Compound; System; Method; Remark; Energy of the reversed state relative to the start, with the dopants left in place [meV per formula unit]; Spontaneous polarization (half the charge switched along c) [μC/cm²]
polar orthorhombic HfO2 (space group Pca2_1) with 12.5% of the cations replaced by Al and 6.25% by Mo; stress-free, single Hf26Al4Mo2O64 special quasirandom structure, collective polarization reversal through the nonpolar tetragonal intermediate; r2SCAN+rVV10; "not checked against measurements; the tetragonal structure is distorted"; -13.1; 39.0
polar orthorhombic (Pca21) Hf0.5Zr0.5O2 with Sn on 6.25% of the cation sites; (111) film at +2% biaxial strain, one quasi-random Hf15Zr15Sn2O64 cell, uniform polarization reversal with the polar and spacer layers swapping roles; DFT (LDA); not checked against measurements; 0.5; 49.2
ZrO2 in the polar orthorhombic Pca2_1 structure with N substituted on 1.56% and Cl on 1.56% of the anion sites; mechanically free Zr32O62NCl cell, single-domain switching, spacer layers turning polar and polar layers nonpolar; DFT (LDA); not checked against measurements; 40.2; 52.0